formula, space group, case, theory, remark, result
orthorhombic PdSi, Pnma, "freestanding [010]-oriented nanowire, 0.47 nm in diameter,, modeled as a periodic Pd2Si2 cell of 4 atoms", r²SCAN, -, broken-bond fraction of the ideal bulk-truncated structure (bulk bonds ≤ 2.93 Å) 56 %; fraction of undercoordinated atoms in the ideal bulk-cut structure 100 %
monoclinic Ga2O3, -, "O-site C next to a missing O atom (C_{O}–v_{O}), on O bonded to 3 Ga at 1.91 Å on average and O bonded to 4 Ga at 2.01 Å on average, magnetization 0 μB per cell at charge 0 and 1 μB per cell at charge -1", r²SCAN, one charge is never the lowest (negative U); one vibration describes it poorly; the host also self-traps holes; such values missed their lab check, emission linewidth at 0 K for hole capture by the -1 charge state 0.42 eV
gaseous AlCl3(C2H4), -, name: trichloro(ethylene)aluminium, binary-encounter-Bethe (BEB) theory on G0W0 levels//ωB97X-D3(BJ), this method missed its lab check, peak electron-impact TICS 18.0 Å²
amorphous hydrogenated silicon carbonitride (a-SiCN:H) containing 21 at.% hydrogen (Si46N32C26H28 model), -, "reaction Si-H + HBr → Si-Br + H2 of one molecule with one Si-H bond, at one 1.49 Å Si–H bond selected for a low transition-state energy, attacked Si coordinated by 1 H and 3 C, leaving H by 1 Si", r2SCAN+rVV10, this method missed its lab check on reaction energies; the glass is a bond-switching model; this glass's gap and easiest reactions may be those of defects, reaction Gibbs energy including by-product desorption to the gas phase at 25 °C and 1 bar of each gas -0.97 eV; reaction Gibbs energy including by-product desorption to the gas phase at 400 °C and 1 bar of each gas -0.88 eV; reaction Gibbs energy including by-product desorption to the gas phase at 900 °C and 1 bar of each gas -0.79 eV